{"compound": "GaMg2BiO6", "space_group": "R3, #146", "method": "HSE06", "volume [Å³ per atom]": 11.0}
{"compound": "PdLaNH2", "space_group": "P4/mmm, #123", "method": "r²SCAN", "shear modulus G [GPa]": 70, "Young modulus [GPa]": 180}
{"compound": "Ta3N2", "space_group": "R-3c", "method": "r²SCAN", "calculated density [g cm⁻³]": 15.45, "decomposition energy (negative if stable) [meV per atom]": 101, "atomisation energy per atom [eV/atom]": 7.75, "DOS at EF [per eV per atom]": 0.45}
{"compound": "ordered K0.25Na0.75Mg0.875Zn0.125H3", "space_group": "R-3, #148", "method": "r²SCAN", "static relative permittivity εr screening a point charge": 16.6}